First-principles data

At the r²SCAN level, the Ti-S pair (Ti on Cu's site and S on Cu's site) in Cu (Fm-3m) (108-site supercell, 3.35 Å apart, on lattice sites 3.57 Å apart, sharing 4 host neighbours) shows a shortest S-Cu interatomic distance of 2.43 Å and an off-centre shift of sulfur relative to its lattice site of 0.24 Å.
At the LDA level, an R-stacked bilayer of trigonal prismatic WS2 with the top-layer anions directly above the bottom-layer metal atoms (under a vertical pressure of 8 GPa, sites lettered from the bottom, anions in capitals) (remark: not checked against measurements) shows a valence band maximum with respect to the top-surface vacuum level of -5.086 eV and a conduction band edge with respect to the vacuum level above the slab of -4.233 eV.
At the binary-encounter-Bethe (BEB) theory on Hartree-Fock orbitals with an ωB97M-V threshold level, gaseous Bi(SH)2 (name: bis(sulfanyl)bismuth) (remark: not checked against measurements) shows a total electron-impact ionization cross section at 8 eV of 0.0550 Å², a total electron-impact ionization cross section at 10 eV of 0.473 Å², a total electron-impact ionization cross section at 12 eV of 1.68 Å², a total electron-impact ionization cross section at 15 eV of 3.93 Å², a total electron-impact ionization cross section at 20 eV of 7.20 Å² and a total electron-impact ionization cross section at 30 eV of 10.9 Å².
According to PBE0-D3(BJ), the gas-phase reaction GaMe2Et → GaHMe2 + C2H4 (remark: the same calculation in ωB97M-V missed its lab check) has a Δ‡H at 298 K (one step) of 144.2 kJ mol⁻¹ and a single-step entropy of activation, ΔS‡, at 298 K and 1 bar of -27 J/(mol K).
According to r2SCAN on r2SCAN+rVV10 geometries, a Si atom (in C3H9Si; bonded to 3 C, and to 3 Mo of the surface) of reacted SiMe3Cl (split into C3H9Si (on Mo) and Cl (on Mo)) on bare Mo(110) (coverage 0.89 per nm²) (remark: other products may be lower) has a ground-state Bader charge of Si of 1.74 e, a Bader charge of Si with the core hole (hole charge included) of 0.90 e and an adsorbate's uptake of Bader electrons in response to core ionisation (overstates the charge transfer) of 0.88.
At the r2SCAN+rVV10 level, a (001)-oriented SrMoO3/P4mm-BaTiO3/SrMoO3 heterostructure with MoO2-terminated electrodes under short-circuit boundary conditions (17 cation planes thick, ending in BaO, cubic perovskite SrMoO3 strained to fit the film, abrupt single-domain model, planes counted from the interface that the polarization points away from) (remark: not checked against measurements) shows an average Bader charge of the cations in cation plane 7 of 1.56 e, an average Bader charge of the cations in cation plane 8 of 2.30 e, an average Bader charge of the cations in cation plane 9 of 1.56 e, an average Bader charge of the cations in cation plane 10 of 2.30 e, an average Bader charge of the cations in cation plane 11 of 1.56 e and an average Bader charge of the cations in cation plane 12 of 2.29 e.
At the r2SCAN + transition-state theory level, interstitial hydrogen in amorphous gallium zinc oxide (Ga:Zn = 1:5) (150-atom sample no. 7) (remark: a learned potential made the glass; the activation energy is too high, to judge by measurements) shows a log10 of the defect diffusion coefficient in cm²/s at 300 °C, with the Fermi level at the CBM and trapping at charge -1 of -12.2 and a log10 of the defect diffusion coefficient in cm²/s at 400 °C, with the Fermi level at the CBM and trapping at charge -1 of -10.5.
At the RPBE on r2SCAN geometries level, Nb on Al's site at the antiphase boundary on (110) in nickel monoaluminide (Pm-3m, No. 221) (with a shift of 1/2[1-11], after sliding sideways from the ideal structure) (remark: not checked against measurements) shows a ΔE_seg (site adjacent to the fault plane, nearest position, negative = segregation favored) of -0.234 eV.